1. YF3(010) surface, ligand transfer F* + AlCl(CH3)2 → CH3* + AlFCl(CH3), which hands CH3 to a top Y atom (originally bonded to 8 F), simulation cell with a 1.66 nm² cross-section parallel to the surface: r²SCAN+rVV10 (remark: this method missed its lab check on barriers; a higher saddle may lie on the way; a lower path may exist) ΔE‡ relative to the adsorbed state 1.46 eV, transition state energy with respect to the separated reactants -0.13 eV, reverse activation barrier relative to the adsorbed products 1.11 eV, overall barrier including desorption (largest rise from any state to a later one) 2.54 eV
2. Cu on Ni's site in amorphous Ni50Zr50, mean over sites: r2SCAN (remark: not checked against measurements; a learned potential made the glass; only 2 sites gave a value) substitutional energy with respect to bulk copper and bulk nickel 0.67 eV
3. the gas-phase dissociative ionization e⁻ + SiF3(OtBu) → SiF3 + OtBu⁺ (rearranged) + 2 e⁻: r²SCAN-D4//ωB97X-D3(BJ) (remark: not checked against measurements) thermodynamic threshold (T = 0 K) 11.12 eV
4. the gas-phase dissociative electron attachment e⁻ + PtCl2(CO)2 → PtCl2(CO)⁻ + CO: B2GP-PLYP-D3(BJ)//ωB97X-D3(BJ) (remark: not checked against measurements) thermodynamic threshold (T = 0 K) -1.30 eV
5. amorphous InZnO_x (In/Zn = 1/1), O atom (bonded to 2 In and 1 Zn; 1.80 Å from the defect) at an O vacancy holding one H (charge +1; as H on metal; the missing O was bonded to 3 In and 1 Zn; nearest metals In at 2.0 Å, In at 2.3 Å, In at 2.5 Å, Zn at 2.6 Å and Zn at 2.6 Å): r2SCAN (remark: not checked against measurements; a learned potential made the glass; without the cell's charged background, about 0.2 eV higher per unit of positive charge; with the core hole its sign may differ) initial-state contribution to the O 1s binding energy shift from the average over O atoms in the defect-free film -0.39 eV, initial-state contribution to the O 1s binding energy shift, referenced to the same atom with no defect present -0.35 eV
6. the gas-phase silylation AlF3 + SiH2Cl2 → Al(SiHCl2)F2 + HF: ωB97M-V//ωB97X-D3(BJ) ratio of the Eckart tunneling-corrected to the uncorrected rate constant for the highest TS at 100 °C 1, ratio of the Eckart tunneling-corrected to the uncorrected rate constant for the highest TS at 200 °C 1, ratio of the Eckart tunneling-corrected to the uncorrected rate constant for the highest TS at 300 °C 1, ratio of the Eckart tunneling-corrected to the uncorrected rate constant for the highest TS at 400 °C 1
7. bare Mo(110), surface Mo atom (bonded to 10 Mo, and to I of the adsorbate; level with the adsorbate-free surface's top heavy atom; one of 6 alike) beside intact adsorbed HfI4, coverage 0.89 per nm²: RPBE ΔSCF on r²SCAN+rVV10 geometries (remark: its lab check passed, but had no case like this; partly dissociated, with a bond stretched by over 18%) binding energy Eb of the molybdenum 3d5/2 level with respect to the Fermi energy after calibration to one experimental line 227.68 eV, Mo 3d5/2 relative binding energy (substrate line set to zero) -0.21 eV
8. H⁺ fragment ion production via e⁻ + RuH2F2 → RuHF2 + H⁺ + 2e⁻ in the gas phase: CCSD(T)//ωB97X-D3(BJ) (remark: not checked against measurements) thermodynamic threshold (T = 0 K) 16.01 eV